compound; case; theory; length of the breaking Ru-C bond in the transition state [Å]; imaginary frequency of the transition state (magnitude, rigid slab) [cm-1]; net atomic Bader charges summed over the adsorbate in the transition state [e]; zero-point energy contribution to the forward activation barrier [eV]
RuCl2(CO)3* dissociation into RuCl2(CO)2* and CO* on H-precovered Ru(0001) (9.8 H/nm²); 1.02 nm² cell; rev-vdW-DF2; 2.61; 71; -0.81; -0.01
fragmentation of surface-bound Ru(CH3NC(CH3)NCH2) into adsorbed atomic ruthenium and adsorbed CH3NC(CH3)NCH2 on the aluminum-terminated RuAl(100) facet; -; rev-vdW-DF2; 3.07; 212; -2.92; -0.04